PBEsol predicts that AgAu7Sn8Sb8 (P1) (remark: doubtful: the cell and its end members may not have kept one structure) has an energy relative to the composition-weighted average of AuSnSb and AgSnSb in their Pbca forms of 3.528 meV atom⁻¹.
optPBE-vdW predicts that Ag₃AuSn₄Sb₄ (Pc, #7) (remark: doubtful: it includes the strain energy of another functional's geometry) has an energy relative to the composition-weighted average of AuSnSb and AgSnSb in their Pbca forms of 18.13 meV atom⁻¹.